[r2SCAN] Ca4MgRh (001) surface (No. 15), Ca-terminated, with MgRh beneath: WF = 2.93 eV
[r2SCAN] A15 Ta3Au (Pm-3n), (211) surface, ending in Ta over TaAu: WF = 4.13 eV
[r2SCAN] ordered Sc2Te0.5Se0.5 (100) surface (No. 11), Sc-terminated, with Sc and Se beneath: WF = 2.42 eV
[r2SCAN] BaNi9P5 (P63/mmc), (10-11) surface, ending in P over Ni: WF = 4.41 eV
[r2SCAN] LaRu2GeP (I4mm), (101) surface, ending in Ge over Ru: WF = 4.60 eV
[r2SCAN] antiperovskite Sc3SnC (110) surface, terminated by half a layer of Sc, with ScSnC beneath: WF = 2.63 eV
[r2SCAN] BaIr2In9 (P6/mmm), (0001) surface, ending in half a plane of In over BaIr2In3: WF = 3.70 eV
[r2SCAN] NdAg2Ge2 (101) surface (No. 139), Ag-terminated, with Ge beneath: WF = 4.56 eV
[r2SCAN] Ba2Pd3AgIn4 (001) surface (No. 115), Pd-terminated, with 2 In beneath: WF = 4.18 eV
[r2SCAN] Zr5BN4 (I4/m), (100) surface, ending in half a plane of ZrN over ZrB: WF = 3.05 eV
[r2SCAN] beta-diplatinum silicide (0001) surface, Pt3Si2-terminated, with Pt3Si beneath: WF = 5.05 eV [observed: Pt2Si (I4/mmm): work function 5.6 eV (approximate mid-value of reported values)]
[r2SCAN] NaAu2 (Fd-3m), (100) surface, ending in half a plane of Au over Na: WF = 3.86 eV